First-principles data

*HCOOH → *COOH + *H on PF$_{3}$*-precovered Rh(111), 3.0 PF$_{3}$* nm⁻² (surface cell area 1.01 nm²) was studied in rev-vdW-DF2 (remark: this method missed its lab check on clean surfaces' barriers), where its transition-state energy relative to the adsorbed reactant equals 0.42 eV and its transition-state energy relative to the separately adsorbed products equals 1.00 eV. Within rev-vdW-DF2, the reaction Ru(CH2CHCH2)2(cod)* → Ru(cyclo[CCH2CH2CHCHCH2CH2CH])(CH2CHCH2)2* + H* on Ru(0001) precovered with 7.5 O per nm² (1.59 nm² cell, cod: 1,5-cyclooctadiene) (remark: this method missed its lab check on clean surfaces' barriers; the barrier may be too high, as the path starts above the reactants' lowest state) is found to have a transition-state energy relative to the adsorbed reactant of 1.39 eV and a ΔE$_{TS}$ relative to the clean surface (gas-phase reference for both) of 0.65 eV. the dissociation of adsorbed CoH(PF$_{3}$)$_{4}$ into adsorbed Co(PF$_{3}$)$_{4}$ and H on the Co-covered, Si-terminated CoSi$_{2}$(111) surface (6.1 Co nm⁻²) (surface cell area 1.49 nm²) was studied in RPBE//rev-vdW-DF2 (remark: an adsorbed state may be short-lived; the barrier may be far too high, as the path may not begin at the reactant's lowest pose; the program warned about an electronic state; only an estimate, as no saddle converged; the reactant is unbound in this method, so this means little), where its transition-state energy relative to the adsorbed reactant equals 1.26 eV. Within r2SCAN+rVV10//rev-vdW-DF2, the reaction H2* → 2 H* on Mo(110) precovered with 1.7 PhMe per nm² (surface cell area 1.75 nm²) (remark: the same calculation in rev-vdW-DF2 missed its lab check on clean surfaces' barriers; the search may have missed a lower arrangement of the layer) is found to have a transition-state energy relative to the adsorbed reactant of 0.00 eV, a transition-state energy relative to the separately adsorbed products of 1.20 eV and an E$_{TS}$ − E(gas-phase reactant) of -0.43 eV. the reaction O2* → 2 O* on Si-terminated Mo3Si(110) precovered with 17.0 O per nm² (surface cell area 1.35 nm²) was studied in optB88-vdW//rev-vdW-DF2 (remark: the same calculation in rev-vdW-DF2 missed its lab check on clean surfaces' barriers; the surface itself rearranges; the layer rearranges into a lower form than its reference; an adsorbed state may be short-lived; it may split as it lands; the layer has a lower arrangement that the search missed; counts from the reactant's rearranged layer; the search may have missed a lower arrangement of the layer; may include a further rebuilding of the surface), where its transition-state energy relative to the adsorbed reactant equals 0.47 eV. Within RPBE//rev-vdW-DF2, the reaction Ir(MeCp)(cod)* → Ir(cyclo[CCH2CH2CHCHCH2CH2CH])(MeCp)* + H* on Ir(111) precovered with 7.4 O per nm² (1.61 nm² cell, cod: 1,5-cyclooctadiene) (remark: includes a transfer of charge that depends on the cell, and is probably overstated; the reactant is unbound in this method, so this means little) is found to have a transition-state energy relative to the adsorbed reactant of 1.94 eV. Within r2SCAN+rVV10//rev-vdW-DF2, decomposition of O$_{2}$* to 2 O* on Al-terminated NiAl(100) (remark: the same calculation in rev-vdW-DF2 missed its lab check; the path may rise further; it probably has a faster way to split; only an estimate, as no saddle converged) is found to have a transition-state energy relative to the adsorbed reactant of 0.01 eV and an E$_{TS}$ − E(gas-phase reactant) of -3.91 eV. Within r2SCAN+rVV10//rev-vdW-DF2, CHCCHCHC* dissociating to CCHCHCC* + H* on Al/Cu-terminated η2-CuAl(001) (b < c < a) (remark: the same calculation in rev-vdW-DF2 missed its lab check) is found to have a transition-state energy relative to the adsorbed reactant of 1.22 eV.